Calculated properties

[PBEsol on HSE06 geometries] diamond-cubic Ge in Fd-3m, Co on Ge's site, at the measured lattice, charge -1, spin 1, about C3v symmetry, nucleus: Ge with 4 Ge at 2.44 to 2.46 Å, 3.99 Å from the atom with the most spin, mean of 3 alike (remark: a mean over unlike nuclei or directions; sensitive to the k-mesh; the isotropic part lacks core polarization): ⁷³Ge isotropic HF parameter a = -0.97 MHz, ⁷³Ge axial hyperfine parameter b (defined by A∥ = a + 2b) = 0.09 MHz